| formula | symmetry | method | result |
|---|---|---|---|
| Hf1 La2 Mg1 O6 | R3̄ | r²SCAN+U | density 7.33 g/cm³ |
| B8 Hg9 Pr4 Rh12 Ru3 | Cmmm | r2SCAN | density 11.26 g/cm³; states at Fermi level 0.389 per eV per atom |
| Ti2Mo2Tc | R-3m | r2SCAN | density 8.33 g/cm³; energy above competing phases -22 meV/atom; cohesive energy 5.70 eV/atom; states at Fermi level 0.61 per eV per atom |
| Co4 Ga3 Ge1 | R3̄m | r2SCAN | density 9.16 g/cm³; energy above competing phases 42 meV/atom; cohesive energy 4.04 eV/atom; states at Fermi level 0.28 per eV per atom |
| Pr3SiBr5 | C2/m | r²SCAN+rVV10 | density 4.72 g/cm³; energy above competing phases 167 meV/atom |
| As1 F6 K1 | R3̄ | r2SCAN | density 3.40 g/cm³; energy above competing phases -242 meV/atom |
| Ag1 Ni1 O4 V1 | P4₁22 | r²SCAN+rVV10 | density 5.97 g/cm³; energy above competing phases 54 meV/atom; cohesive energy 5.16 eV/atom |
| Se9 Ta4 | Amm2 | r²SCAN+rVV10 | density 7.41 g/cm³; cohesive energy 5.20 eV/atom; states at Fermi level 0.314 per eV per atom |
| I3 O1 Ta1 | P2₁/m | r²SCAN+rVV10 | density 5.60 g/cm³; energy above competing phases 51 meV/atom; cohesive energy 4.32 eV/atom |
| O6 Y3 Zr1 | R3̄ | r2SCAN | density 5.21 g/cm³; energy above competing phases 88 meV/atom; cohesive energy 7.19 eV/atom |
| Hf1 Re4 Y1 | P6₃mc | r2SCAN | density 15.72 g/cm³; energy above competing phases 25 meV/atom; cohesive energy 7.08 eV/atom; states at Fermi level 0.84 per eV per atom |
| O4 Sc1 Ta1 | I4₁md | r2SCAN | density 6.76 g/cm³; energy above competing phases 28 meV/atom; cohesive energy 7.34 eV/atom |